With r2SCAN+rVV10, we obtain for Sr3Si2P4 (space group #15) a square root of the a-axis mean-square displacement of Sr at 298 K of 0.097 Å, a root mean square displacement (RMSD) of Sr along the crystallographic b axis at 298 K of 0.095 Å, an rms displacement of Sr along c at 298 K of 0.102 Å, a square root of the a-axis mean-square displacement of Si at 298 K of 0.081 Å, a root mean square displacement (RMSD) of Si along the crystallographic b axis at 298 K of 0.084 Å and an rms displacement of Si along c at 298 K of 0.087 Å.

With r2SCAN+rVV10, we obtain for monoclinic cesium tin chloride a square root of the a-axis mean-square displacement of Cs at 298 K of 0.220 Å, a root mean square displacement (RMSD) of Cs along the crystallographic b axis at 298 K of 0.197 Å, an rms displacement of Cs along c at 298 K of 0.190 Å, a square root of the a-axis mean-square displacement of Sn at 298 K of 0.178 Å, a root mean square displacement (RMSD) of Sn along the crystallographic b axis at 298 K of 0.189 Å and an rms displacement of Sn along c at 298 K of 0.199 Å.

With r2SCAN, we obtain for KV2SbO8 (space group #62) a square root of the a-axis mean-square displacement of Sb at 298 K of 0.083 Å, a root mean square displacement (RMSD) of Sb along the crystallographic b axis at 298 K of 0.068 Å, an rms displacement of Sb along c at 298 K of 0.076 Å, a square root of the a-axis mean-square displacement of O at 298 K of 0.119 Å, a root mean square displacement (RMSD) of O along the crystallographic b axis at 298 K of 0.124 Å and an rms displacement of O along c at 298 K of 0.120 Å.

Calculations on Ti3Pt4Bi2Sb2 (space group #121) with r2SCAN yield an rms displacement of Ti along c at 298 K of 0.073 Å, a u_rms of Ti perpendicular to c at 298 K of 0.072 Å, an rms displacement of Pt along c at 298 K of 0.073 Å, a u_rms of Pt perpendicular to c at 298 K of 0.073 Å, an rms displacement of Bi along c at 298 K of 0.069 Å and a u_rms of Bi perpendicular to c at 298 K of 0.081 Å.

Calculations on K2CoSe2 (space group Ibam) with r2SCAN+rVV10 yield a square root of the a-axis mean-square displacement of K at 298 K of 0.153 Å, a root mean square displacement (RMSD) of K along the crystallographic b axis at 298 K of 0.152 Å, an rms displacement of K along c at 298 K of 0.148 Å, a square root of the a-axis mean-square displacement of Co at 298 K of 0.123 Å, a root mean square displacement (RMSD) of Co along the crystallographic b axis at 298 K of 0.128 Å and an rms displacement of Co along c at 298 K of 0.118 Å.

With r2SCAN, we obtain for Ni3Sn (space group #194) an rms displacement of Ni along c at 298 K of 0.072 Å, a u_rms of Ni perpendicular to c at 298 K of 0.077 Å, an rms displacement of Sn along c at 298 K of 0.069 Å and a u_rms of Sn perpendicular to c at 298 K of 0.065 Å.

Calculations on YBiTe3 (space group #11) with r2SCAN+rVV10 yield a square root of the a-axis mean-square displacement of Te at 298 K of 0.116 Å, a root mean square displacement (RMSD) of Te along the crystallographic b axis at 298 K of 0.111 Å and an rms displacement of Te along c at 298 K of 0.125 Å.

With r2SCAN, we obtain for ZnBeGe2N4 (space group #82) an rms displacement of N along c at 298 K of 0.061 Å and a u_rms of N perpendicular to c at 298 K of 0.060 Å.